- Zr3S2Se4 [P-3m1], on the lattice of Pt3S2Se4: TM density of states within about 0.2 eV of the Fermi level 0.175 states/eV per atom
- CdAg2VS4 [I-4]: WC density of states within about 0.2 eV of the Fermi level 0.358 states/eV per atom, spin polarisation near the Fermi level 99.97 %, largest spin moment on one atom 1.040 μB
- In2AuAlSb2P2 [P1], on the lattice of In2GaAlSb2P2: r²SCAN density of states within about 0.2 eV of the Fermi level 0.558 states/eV per atom
- LaPtZn [P-6m2]: GGA-PBEsol density of states within about 0.2 eV of the Fermi level 0.634 states/eV per atom, mean Fermi velocity 4.724 10⁵ m/s, shear modulus (Hill average) 14.11 GPa, Young's modulus (Hill average) 40.28 GPa, elastic constant C11 138.6 GPa, elastic constant C12 128.0 GPa
- MoPtAl2 [P4/mmm], -3% biaxial strain in the (001) plane, other dimensions held: HSEsol+SOC density of states within about 0.2 eV of the Fermi level 0.380 states/eV per atom, mean Fermi velocity 3.609 10⁵ m/s, energy relative to the unstrained cell 43.86 meV/atom, mean in-plane stress, positive in tension -17.58 GPa
- LaPd4Al3 [R-3m]: HISS density of states within about 0.2 eV of the Fermi level 0.338 states/eV per atom, shear modulus (Hill average) 45.77 GPa, Young's modulus (Hill average) 120.9 GPa, elastic constant C11 192.7 GPa, elastic constant C12 89.47 GPa, elastic constant C13 75.98 GPa
- MoAs2 [C2/m], +2.25% shear strain between [001] and [010]: r2SCAN+SOC density of states within about 0.2 eV of the Fermi level 0.323 states/eV per atom
- rutile MoO2 [P42/mnm]: HSE density of states within about 0.2 eV of the Fermi level 0.074 states/eV per atom, spin polarisation near the Fermi level 100 %, largest spin moment on one atom 1.353 μB
- Rh3Sn [Pm-3m]: vdW-DF3-opt2 density of states within about 0.2 eV of the Fermi level 1.072 states/eV per atom, mean Fermi velocity 3.185 10⁵ m/s
- BaSbAs [Amm2], at 3 GPa: GGA-PBEsol (remark: doubtful) density of states within about 0.2 eV of the Fermi level 0.299 states/eV per atom
- ordered ScTe0.5S0.5 [P63/mmc], -3.6% biaxial strain in the (0001) plane, other dimensions held: GGA-PBEsol density of states within about 0.2 eV of the Fermi level 0.260 states/eV per atom, energy relative to the unstrained cell 35.15 meV/atom, mean in-plane stress, positive in tension -8.387 GPa
- Fe2P-type Pd2Ge: HSE12 density of states within about 0.2 eV of the Fermi level 0.173 states/eV per atom